Simulation summary

Within r²SCAN+rVV10, polar orthorhombic (Pca21) HfO2 with Ti on 12.5% of the cation sites ((111) film at +2% biaxial strain, one quasi-random Hf28Ti4O64 cell, uniform polarization reversal through the tetragonal structure) (remark: the tetragonal structure is distorted) is found to have a volume per cation at the transition state of 33.42 Å3 and a calculated Eg (at the transition state) of 3.42 eV.

polar orthorhombic (Pca21) ZrO2 with Ca on 6.25% of the cation sites and Mo on 6.25% of the cation sites (stress-free, one quasi-random Zr28Ca2Mo2O64 cell, uniform polarization reversal through the tetragonal structure) was studied in r²SCAN+rVV10, where its volume per cation at the transition state equals 34.30 Å3 and its calculated Eg (at the transition state) equals 2.42 eV.

polar orthorhombic (Pca21) Hf0.5Zr0.5O2 with K on 6.25% of the cation sites and compensating vacancies on 4.69% of the O sites (stress-free, one quasi-random Hf15Zr15K2O61 cell) was studied in r²SCAN+rVV10 (remark: a more distorted form of the stress-free polar phase is lower), where its cell volume divided by the number of cation sites equals 33.89 Å3 and its mean polar displacement of the anions from their fluorite sites equals 0.302 Å.

Al-doped polar orthorhombic HfO2 (Pca2₁) with Al on 12.5% of cation sites and charge-compensating vacancies on 3.12% of O sites (in-plane lattice fixed to the polar phase's (001) plane at -2% biaxial strain, most stable orientation of this phase, one Hf28Al4O62 special quasirandom structure) was studied in r²SCAN+rVV10, where its cell volume divided by the number of cation sites equals 33.08 Å3 and its average in-plane stress (positive = tensile, negative = compressive) equals 0.6 GPa.

zinc blende ZnO with Ge on 2.08% of the cation sites and compensating vacancies on 2.08% of the cation sites (stress-free, one quasi-random Zn46GeO48 cell) was studied in r²SCAN+rVV10, where its cell volume divided by the number of cation sites equals 23.38 Å3.

Within r²SCAN+rVV10, Pr-doped polar orthorhombic HfO2 (Pca2₁) with Pr on 18.8% of cation sites and charge-compensating vacancies on 4.69% of O sites (stress-free, Hf26Pr6O61 SQS supercell, one configuration) (remark: the polar phase is strongly distorted) is found to have a cell volume divided by the number of cation sites of 34.93 Å3 and a mean polar displacement of the anions from their fluorite sites of 0.201 Å.

Within r²SCAN+rVV10, AlN with dual cation substitution by Mg (16.7%) and Ti (16.7%) in the layered-hexagonal (h-BN-type) phase, layers held planar (εxx = εyy = -1% referred to the wurtzite phase's (0001) plane, one SQS realization, Al32Mg8Ti8N48) is found to have a cell volume divided by the number of cation sites of 19.18 Å3, a ratio of lattice constants c/a of 1.412 and an average in-plane stress (positive = tensile, negative = compressive) of -36.6 GPa.

Within r²SCAN+rVV10, wurtzite GaN with Sr on 8.33% of the cation sites and Ge on 8.33% of the cation sites (stress-free, one quasi-random Ga40Sr4Ge4N48 cell, lowest unconstrained path found for polarization reversal in 48 formula units) is found to have a volume per cation at the transition state of 24.33 Å3, a c/a ratio at the transition state of 1.642 and a calculated Eg (at the transition state) of 1.45 eV.

Within r²SCAN+rVV10, Ga-doped polar orthorhombic Hf0.5Zr0.5O2 (Pca2₁) with Ga on 12.5% of cation sites and charge-compensating vacancies on 3.12% of O sites ((001) epitaxial film, biaxial strain of -2%, alloy modelled by one Hf14Zr14Ga4O62 SQS, spatially uniform switching where the spacer layers turn polar and the polar layers turn into spacers) is found to have a volume per cation at the transition state of 32.19 Å3 and a calculated Eg (at the transition state) of 3.79 eV.

Within r²SCAN+rVV10, rock salt Al0.67Sc0.33N with P on 4.17% of the anion sites (stress-free, Al32Sc16P2N46 SQS supercell, one configuration) is found to have a cell volume divided by the number of cation sites of 19.40 Å3.

Within r²SCAN+rVV10, zinc blende Zn0.67Mg0.33O doped with Al on 4.17% of cation sites, charge-compensated by cation vacancies on 2.08% of cation sites (stress-free, Zn29Mg16Al2O48 SQS supercell, one configuration) is found to have a cell volume divided by the number of cation sites of 23.29 Å3.

Within r²SCAN+rVV10, Y-doped polar orthorhombic HfO2 (Pca2₁) with Y on 6.25% of cation sites and charge-compensating vacancies on 1.56% of O sites ((111) epitaxial film, biaxial strain of -3%, alloy modelled by one Hf30Y2O63 SQS, spatially uniform switching where the spacer layers turn polar and the polar layers turn into spacers) is found to have a volume per cation at the transition state of 32.84 Å3 and a calculated Eg (at the transition state) of 4.09 eV.

the polar Pca2₁ phase of ZrO2 with 3.12 cat.% Ba and 3.12 cat.% Mo (fully relaxed at zero stress, one Zr30BaMoO64 special quasirandom structure, uniform switching path that exchanges the polar and spacer layers) was studied in r²SCAN+rVV10, where its volume per cation at the transition state equals 34.64 Å3 and its calculated Eg (at the transition state) equals 2.38 eV.

polar orthorhombic (Pca21) Hf0.5Zr0.5O2 with Ba on 3.12% of the cation sites and compensating vacancies on 1.56% of the O sites ((111) film at 0% biaxial strain, one quasi-random Zr16Hf15BaO63 cell, uniform polarization reversal with oxygen crossing the cation planes, through Pbcm) was studied in r²SCAN+rVV10, where its volume per cation at the transition state equals 33.27 Å3 and its calculated Eg (at the transition state) equals 4.10 eV.

Within r²SCAN+rVV10, wurtzite AlN co-doped with Mg (8.33% of cation sites) and Ge (8.33% of cation sites) (zero external stress, single Al40Mg4Ge4N48 SQS cell, concerted ferroelectric switching via layered hexagonal geometry) is found to have a volume per cation at the transition state of 19.97 Å3, a c/a ratio at the transition state of 1.296 and a calculated Eg (at the transition state) of 2.81 eV.

polar o-HfO2 with 6.25% of the cations replaced by Ce ((001) film, +1% biaxial strain, Hf30Ce2O64 SQS cell, homogeneous polarization switching via the tetragonal phase) was studied in r²SCAN+rVV10 (remark: the tetragonal structure is distorted), where its volume per cation at the transition state equals 34.24 Å3 and its calculated Eg (at the transition state) equals 2.53 eV.